Calculated properties

Calculations on a nearest-neighbor Pt(Si)–F(i) pair in diamond cubic Si (charge 0, spin 1/2, about Cs symmetry, nucleus: Si with 4 Si at 2.36 Å, 5.93 Å from the atom with the most spin, mean of 2 alike) with DD-PBE0 on HSE06 geometries (remark: sensitive to the k-mesh; the isotropic part lacks core polarization) yield an isotropic hyperfine constant a(²⁹Si) of -29.0 MHz and an anisotropic part b of the silicon-29 hyperfine interaction (where A∥ = a + 2b) of -4.20 MHz. With PBEsol on HSE06 geometries, we obtain for the C(i) defect in 3C-CSi (F-43m, no. 216) (3C polytype, charge +1, spin 1/2, about D2 symmetry, nucleus: Si with 4 C at 1.87 to 1.90 Å, 3.08 Å from the atom with the most spin, mean of 4 alike) (remark: the isotropic part lacks core polarization) an isotropic hyperfine constant a(²⁹Si) of -4.85 MHz and an anisotropic part b of the silicon-29 hyperfine interaction (where A∥ = a + 2b) of -0.38 MHz. With r2SCAN on HSE06 geometries, we obtain for B on Ge's site next to a vacancy of Si in zinc-blende SiGe (F-43m) (an ordered alloy, charge 0, spin 1/2, about Cs symmetry, nucleus: Si with 4 Ge at 2.40 to 2.41 Å, 6.06 Å from the atom with the most spin) (remark: the isotropic part lacks core polarization) an isotropic hyperfine constant a(²⁹Si) of -13.9 MHz and an anisotropic part b of the silicon-29 hyperfine interaction (where A∥ = a + 2b) of -1.76 MHz. With r2SCAN on HSE06 geometries, we obtain for a nearest-neighbor Si(N)–H(i) pair in beta-N4Si3 (charge -1, spin 1/2, on the N site with 3 Si at a mean 1.74 Å, about C1 symmetry, nucleus: Si with 4 N at 1.70 to 1.74 Å, 4.05 Å from the atom with the most spin) (remark: this charge is never the stable one; the isotropic part lacks core polarization) an isotropic hyperfine constant a(²⁹Si) of -18.6 MHz and an anisotropic part b of the silicon-29 hyperfine interaction (where A∥ = a + 2b) of -0.87 MHz. With HSE06, we obtain for the Al(Si) defect in alpha-quartz O2Si (charge +1, spin 1, about C2 symmetry, nucleus: Si with 4 O at 1.60 to 1.63 Å, 3.87 Å from the atom with the most spin, mean of 2 alike) (remark: HSE06, which gave the structure, may spread the hole too far; the isotropic part lacks core polarization) an isotropic hyperfine constant a(²⁹Si) of 2.08 MHz and an anisotropic part b of the silicon-29 hyperfine interaction (where A∥ = a + 2b) of -0.25 MHz. Calculations on C on N's site next to a vacancy of O in Si2N2O (Cmc21) (charge +2, spin 1/2, about C1 symmetry, nucleus: Si with 1 O at 1.62 Å, 2 N at 1.71 to 1.75 Å and 1 C at 1.80 Å, 1.8 Å from the atom with the most spin) with PBEsol on HSE06 geometries (remark: the isotropic part lacks core polarization) yield an isotropic hyperfine constant a(²⁹Si) of 32.1 MHz and an anisotropic part b of the silicon-29 hyperfine interaction (where A∥ = a + 2b) of -1.13 MHz.